DFT results

Be₃HgS₂Se₂ [Pmm2, #25], under biaxial strain of +2% in the (010) plane, other dimensions fixed
functional: PBEsol+D3(BJ)
mean electron effective mass: 0.21 electron masses

theta-aluminum oxide
functional: PBEsol
hole mass (harmonic mean over directions): 4.140 m_e